Computed values

At the CCSD(T)//ωB97X-D3(BJ) level, dissociative electron attachment to gas-phase BaS yielding S⁻ and Ba (remark: not checked against measurements) shows a thermodynamic threshold (T = 0 K) of 2.20 eV. According to ωB97M-V//ωB97X-D3(BJ), the gas-phase EI fragmentation pathway GeCl$_{3}$(OAc) + e⁻ → [GeCl$_{3}$]⁺ + OAc + 2e⁻ (remark: not checked against measurements) has a thermodynamic threshold (T = 0 K) of 12.28 eV. According to ωB97M-V//ωB97X-D3(BJ), the gas-phase dissociative electron attachment e⁻ + TiCp(OMe) → Ti(OMe)⁻ + Cp (remark: not checked against measurements) has a thermodynamic threshold (T = 0 K) of 3.80 eV. At the r²SCAN-D4//ωB97X-D3(BJ) level, the gas-phase DEA reaction SiF$_{2}$ClI + e⁻ → SiF$_{2}$Cl + I⁻ (remark: not checked against measurements) shows a thermodynamic threshold (T = 0 K) of 0.19 eV. At the PBE0-D3(BJ)//ωB97X-D3(BJ) level, e + GaClI$_{2}$ → Cl + GaI$_{2}$+ + 2e (dissociative ionization, gas phase) (remark: not checked against measurements) shows a thermodynamic threshold (T = 0 K) of 11.34 eV. According to CCSD(T)//ωB97X-D3(BJ), the gas-phase dissociative electron attachment e⁻ + AlMe(SH) → Al(SH) + CH3⁻ (remark: not checked against measurements) has a thermodynamic threshold (T = 0 K) of 1.61 eV. According to PBE0-D3(BJ)//ωB97X-D3(BJ), the gas-phase ion-pair formation e⁻ + BH(NEtMe) → B(NEtMe)⁺ + H⁻ + e⁻ (remark: not checked against measurements) has a thermodynamic threshold (T = 0 K) of 10.27 eV. At the B2GP-PLYP-D3(BJ)//ωB97X-D3(BJ) level, the gas-phase ion-pair formation e⁻ + SiMe(OSiH3) → Si(OSiH3)⁺ + CH3⁻ + e⁻ (remark: not checked against measurements) shows a thermodynamic threshold (T = 0 K) of 9.30 eV. According to B2GP-PLYP-D3(BJ)//ωB97X-D3(BJ), the gas-phase dissociative ionization e⁻ + HfCl2(NEtMe) → HfCl2 + NEtMe⁺ (rearranged) + 2 e⁻ (remark: not checked against measurements; spin-contaminated) has a thermodynamic threshold (T = 0 K) of 9.36 eV. According to r²SCAN-D4//ωB97X-D3(BJ), the gas-phase ion-pair formation e⁻ + InCl(NMe2) → In(NMe2)⁺ + Cl⁻ + e⁻ (remark: not checked against measurements) has a thermodynamic threshold (T = 0 K) of 5.84 eV. At the PBE0-D3(BJ)//ωB97X-D3(BJ) level, the gas-phase dissociative electron attachment e⁻ + SnMe(NH2)2 → Sn(NH2)2 + CH3⁻ (remark: not checked against measurements) shows a thermodynamic threshold (T = 0 K) of 0.98 eV. At the CCSD(T)//ωB97X-D3(BJ) level, the gas-phase dissociative ionization e⁻ + RhMeF → RhMe⁺ + F + 2 e⁻ (remark: not checked against measurements; spin-contaminated) shows a thermodynamic threshold (T = 0 K) of 11.70 eV. At the CCSD(T)//ωB97X-D3(BJ) level, the gas-phase dissociative electron attachment e⁻ + As(NMe2) → As + NMe2⁻ (remark: not checked against measurements; a ground state's spin is unsure) shows a thermodynamic threshold (T = 0 K) of 1.59 eV. According to ωB97M-V//ωB97X-D3(BJ), the gas-phase dissociative ionization e⁻ + Ru(allyl)I → RuI + allyl⁺ + 2 e⁻ (remark: not checked against measurements; unsure, as CCSD(T) disagrees) has a thermodynamic threshold (T = 0 K) of 10.95 eV. According to PBE0-D3(BJ)//ωB97X-D3(BJ), the gas-phase dissociative electron attachment e⁻ + AlMe3(C2H4) → AlMe3⁻ + C2H4 (remark: not checked against measurements) has a thermodynamic threshold (T = 0 K) of 0.33 eV. At the r²SCAN-D4//ωB97X-D3(BJ) level, e + SnF$_{2}$Br$_{2}$ → F + SnFBr$_{2}$+ + 2e (dissociative ionization, gas phase) (remark: not checked against measurements) shows a thermodynamic threshold (T = 0 K) of 13.26 eV.